Calculated properties

With r2SCAN, we obtain for PbVO2(PO4) in P21/c an elastic constant (C44) of 44.5 GPa, an elastic constant (C55) of 33.2 GPa, an elastic constant (C66) of 28.4 GPa, an elastic constant (C15) of -4.6 GPa, an elastic constant (C25) of -7.6 GPa and an elastic constant (C35) of -1.5 GPa. With r2SCAN, we obtain for Ba6PdPt2Au in R3 an elastic constant (C15) of -0.7 GPa. With r2SCAN, we obtain for Ba2SrCaAu in P4/mmm an elastic constant (C11) of 32.9 GPa, an elastic constant (C12) of 8.7 GPa, an elastic constant (C13) of 12.2 GPa, an elastic constant (C33) of 31.4 GPa, an elastic constant (C44) of 10.1 GPa and an elastic constant (C66) of 6.0 GPa. Calculations on Zr3PSe3 in P21/m with r2SCAN yield an elastic constant (C46) of 4.5 GPa. With r²SCAN+rVV10, we obtain for C7H11N3O5 in P21 an elastic constant (C46) of -0.1 GPa. With r2SCAN, we obtain for LaMn6Al6 in Imm2 an elastic constant (C44) of 70.5 GPa, an elastic constant (C55) of 67.5 GPa and an elastic constant (C66) of 63.1 GPa. With r2SCAN, we obtain for TaNbIr2Ge2 in Pm an elastic constant (C46) of 0.0 GPa. Calculations on Ag2CuAlO4 in P2/m with r2SCAN yield an elastic constant (C11) of 266 GPa, an elastic constant (C12) of 85.5 GPa, an elastic constant (C13) of 85.8 GPa, an elastic constant (C22) of 271 GPa, an elastic constant (C23) of 82.9 GPa and an elastic constant (C33) of 463 GPa. With r²SCAN+rVV10, we obtain for Th(C2O4)2·2H2O in C2/c an elastic constant (C11) of 35.2 GPa, an elastic constant (C12) of 18.9 GPa, an elastic constant (C13) of 21.7 GPa, an elastic constant (C22) of 85.3 GPa, an elastic constant (C23) of 88.6 GPa and an elastic constant (C33) of 119 GPa. Calculations on BaGeSiS4 in P21/m with r²SCAN+rVV10 yield an elastic constant (C44) of 12.1 GPa, an elastic constant (C55) of 19.1 GPa, an elastic constant (C66) of 7.0 GPa, an elastic constant (C15) of 0.8 GPa, an elastic constant (C25) of 4.2 GPa and an elastic constant (C35) of 14.5 GPa. With r2SCAN, we obtain for BiSc5Se4 in Immm an elastic constant (C11) of 136 GPa, an elastic constant (C12) of 26.4 GPa, an elastic constant (C13) of 80.0 GPa, an elastic constant (C22) of 188 GPa, an elastic constant (C23) of 26.2 GPa and an elastic constant (C33) of 139 GPa. Calculations on Ti2SiN in P63/mmc with r2SCAN yield an elastic constant (C11) of 309 GPa, an elastic constant (C12) of 107 GPa, an elastic constant (C13) of 137 GPa, an elastic constant (C33) of 375 GPa and an elastic constant (C44) of 161 GPa.